Calculated properties

LAK + Landauer transport gives Ti at the Σ3 (111)[1-10] symmetric tilt grain boundary in bcc W (substituting for W, 2.87 solute atoms per nm²) (remark: the same calculation in r2SCAN missed its lab check on pure metals' clean boundaries; the solute hardly binds there; the solute's site lies off the boundary plane; the functionals differ widely on the added resistance; may not be converged) a ΔRA relative to the clean boundary of 0 fΩ m², a specific resistance of 1.68 fΩ m², a mean reflection coefficient for electrons of 55.3 % and a ballistic Landauer conductance per unit area of 0.3293 ×10¹⁵ S/m².

r²SCAN + Landauer transport predicts that the phosphorus impurity at a Σ13 (320)/[001] symmetric tilt grain boundary in face-centered cubic copper (Cu-site substitution, solute areal density 1.45 nm⁻²) (remark: this method missed its lab check on pure metals' clean boundaries; may not be converged) has a ΔRA relative to the clean boundary of 0.164 fΩ m², a specific resistance of 0.282 fΩ m², a mean reflection coefficient for electrons of 24.7 % and a ballistic Landauer conductance per unit area of 0.8770 ×10¹⁵ S/m².

PBEsol + Landauer transport gives the Ag-decorated (20-21)[1-210] symmetric tilt grain boundary in hcp Ru (Ru-site substitution, solute areal density 1.39 nm⁻²) (remark: the same calculation in r2SCAN missed its lab check on pure metals' clean boundaries; may not be converged) a ΔRA relative to the clean boundary of 0.065 fΩ m², a specific resistance of 0.537 fΩ m², a mean reflection coefficient for electrons of 44.5 % and a ballistic Landauer conductance per unit area of 0.8293 ×10¹⁵ S/m².